Within LDA, tetragonal ScMnGa (P4/nmm, #129) is found to have a frequency of the lowest Γ-point optical mode (negative values denote imaginary frequencies) of 93.05 cm-1.